LaCoC₂ (lanthanum cobalt carbide) (Amm2, No. 38), (110) facet, film thickness 11.8 Å; r2SCAN+rVV10; EA: 2.89 eV